First-principles data

formula & symmetry & theory & formation energy [eV/atom] \\
\hline
Cl1 H3 O3 Zn2 & Pnma & r²SCAN+rVV10 & -1.36 \\
In1 S2 Y1 & R$\bar{3}$m & HSE06 & -1.56 \\